First-principles data

With r2SCAN+rVV10, we obtain for a Cl atom (bonded to B) of intact adsorbed BCl3 on bare Ir(111) (coverage 0.98 per nm²) (remark: at best metastable, as a reacted form is lower) a d_Cl-B of 1.78 Å and a height h above the top non-H atom of the adsorbate-free slab of 3.4 Å.